{"formula": "wurtzite GaN", "sg": "P63mc", "case": "Cd on Ga's site next to Si on Ga's site, net spin 1 μB at charge +1 and 0 μB at charge 0", "xc": "r2SCAN meta-GGA", "remark": "one charge would lose its carrier to a band; depends on the cell's size; such energies were too low in their lab check", "E_em^vert (e⁻ capture, initial q = +1) [eV]": 2.28, "optical ionization energy (vertical) for hole detrapping from charge +1 [eV]": 0.09}
{"formula": "TS for the homogeneous vapor-phase exchange of ligands that converts TiF4 and AlH3 into TiHF3 and AlH2F", "case": "reaction step 2 of 2 on the singlet potential energy surface", "xc": "ωB97X-D3(BJ)", "r(Al–F) for the bond made in the reaction [Å]": 1.67, "Mayer bond order (MBO) of the Al–F bond created during the reaction": 1.02}
{"formula": "amorphous SiO2 with 4.1 OH/nm²", "case": "reaction O-[C4H12NSi]* + Hf(MeCp)2Me2 → O-Hf(MeCp)2Me* + [C4H12NSi]Me (Hf(MeCp)2Me2 = dimethylbis(methylcyclopentadienyl)hafnium) at a full inhibitor layer of bis(dimethylamino)dimethylsilane (bound by SiMe2(NMe2)2 + H* → SiC4H12N* + C2H7N; 2.1 per nm²), cell footprint 1.45 nm², gas pressure set to 10 Pa", "xc": "transition-state theory on optB88-vdW//r²SCAN+rVV10", "remark": "not checked against measurements; a higher saddle may lie on the way; from a constrained structure, not a true saddle; one patch of a glass that a learned potential made; the slab has a lower form; with estimated vibrations", "log10 of the rate constant from the adsorbed state in s⁻¹ at 250 °C": -16.0}
{"formula": "wurtzite aluminium nitride", "case": "Sb-for-Al substitution, net charge -2 e", "xc": "r²SCAN + T-matrix", "remark": "not checked against measurements; the defect's scattering is probably a little low; a weak resonance can come from the cell's size", "phonon-scattering resonance frequency f_res [THz]": 2.4}
{"formula": "pristine platinum (111) surface", "case": "one impact of a neutral 6.8 eV Xe atom, incidence angle 30° from the surface normal, impact parameters 1.75 and 1.50 Å to two top-layer Pt atoms, slab at 0 K, depth measured from the topmost host atom, positive inward", "xc": "r²SCAN molecular dynamics", "remark": "one trajectory, not a mean", "substrate kinetic energy E_k at 113.5 fs [eV]": 1.28, "substrate kinetic energy E_k at 149.5 fs [eV]": 1.72, "substrate kinetic energy E_k at 209.5 fs [eV]": 1.37, "substrate kinetic energy E_k at 269.5 fs [eV]": 1.06, "substrate kinetic energy E_k at 299.5 fs [eV]": 1.43, "substrate kinetic energy E_k at 359.5 fs [eV]": 2.11}
{"formula": "F in place of one Si atom 3.3 Å below the Ni/Si-terminated NiSi(010) surface", "case": "axes b < a < c", "xc": "RPBE on rescaled rev-vdW-DF2 geometries", "remark": "the same calculation in rev-vdW-DF2 missed its lab check on pure metals; run without spin, though it may be magnetic", "substitutional formation energy E_f (μ_F from gaseous HF minus 1/2 H2, μ_Si from bulk solid Si) [eV]": 2.94, "segregation energy E_seg with respect to the same type of site at a depth of 5.0 Å (negative if this site is favoured) [eV]": -0.02}
{"formula": "gas-phase reaction Ta(SH)5⁻ → Ta(SH)4⁻ + SH", "xc": "ωB97M-V//ωB97X-D3(BJ)", "remark": "not checked against measurements; a ground state's spin is unsure; spin-contaminated", "energy of dissociation at 0 K [eV]": 3.64}
{"formula": "the reaction Me-amd* + H2O* → HMe-amd* + OH* on Rh(111)", "case": "HMe-amd: N,N'-dimethylacetamidine, Me-amd: N,N'-dimethylacetamidinate", "xc": "RPBE//rev-vdW-DF2", "transition-state energy relative to the separately adsorbed reactants [eV]": 0.70}